| crystal | symmetry | system | method | remark | result |
|---|---|---|---|---|---|
| C$_{10}$O$_{10}$Mn$_{2}$ | C2/c | - | HSE12s | - | calculated minimum direct band gap 3.807 eV |
| Cu$_{2}$CdSiSeS$_{3}$ | P1 | - | SevenNet-l3i5 (machine-learned potential) | - | mean atomic volume 20 Å^3/atom |
| HgPbS | P3m1 | on the lattice of HgGeS | HSE06 | - | calculated bandgap energy 0.2 eV |
| ScRhSnAl$_{4}$ | P4/mmm | cell parameters taken from ScRhGaAl$_{4}$ | LDA | - | density of states within about 0.2 eV of the Fermi energy 0.308 states/eV per atom |
| Pt$_{4}$NiCu$_{3}$ | P4/mmm | uniaxial strain ε = +1.5% along [100] | PBEsol | - | mean atomic volume 13 Å^3/atom |
| IrCo$_{8}$ | I4/mmm | at a pressure of 16 GPa | vdW-DF-cx | - | net magnetization 1.2 Bohr magnetons per atom |
| Ca$_{2}$Pd$_{2}$TeSeO$_{12}$ | C2 | - | PBEsol | doubtful | directional harmonic mean hole mass ⟨1/m$_{h}$*⟩⁻¹ 6.088 m₀ |
| Ca$_{2}$AuP | R3m | - | PET-OMat-S (machine-learned potential) | - | elastic constant C$_{44}$ 13.01 GPa; Voigt-Reuss-Hill Poisson ratio ν$_{VRH}$ 0.331; longitudinal sound speed in the polycrystalline material 3.481 km/s; polycrystalline transverse sound velocity 1.750 km/s; Debye temperature derived from elastic moduli 193.7 K |
| SrLi$_{2}$SiTe$_{4}$ | I222 | - | SOGGA | - | directional harmonic mean hole mass ⟨1/m$_{h}$*⟩⁻¹ 0.397 m₀; G$_{Hill}$ 14.09 GPa; Hill Young's modulus E$_{H}$ 36.54 GPa; Voigt-Reuss-Hill Poisson ratio ν$_{VRH}$ 0.296; longitudinal sound speed in the polycrystalline material 3.230 km/s |
| Si$_{3}$C$_{2}$Ge | Cm | -0.75% biaxial strain parallel to (001) | LDA | - | mean atomic volume 13 Å^3/atom |
| C9H3Cl2NO2S | C2/c | - | HSE12 | doubtful | directional harmonic mean hole mass ⟨1/m$_{h}$*⟩⁻¹ 4.945 m₀ |
| Sn4Zn4SeSTe6 | P-1 | - | PET-MAD-S 1.6 (machine-learned potential) | - | bulk modulus B 39 GPa |